First-principles data

formula  symmetry  theory  Ba-projected mean phonon frequency [cm⁻¹]  Zn-projected mean phonon frequency [cm⁻¹]  Si-projected mean phonon frequency [cm⁻¹]  O-projected mean phonon frequency [cm⁻¹]
ZnBaSi3O8  #2  r²SCAN  92  191  598  502